According to a mean-field microkinetic model on rev-vdW-DF2 (worse than guessing on published processes), thermal ALD cycle [RhCl(PF3)2]2/purge/NH3/purge/H2/purge for Rh growth on Rh(111) (doses: 10 Pa for 2 s then 100 Pa for 10 s then 100 Pa for 10 s, with 5 s purges) (remark: this model missed its lab check; unlimited, CVD-like growth from an endless supply of gas, with solid Rh2P favoured; not yet steady) has a net growth per cycle (GPC) of Rh at 400 °C of 2.1 atoms/nm².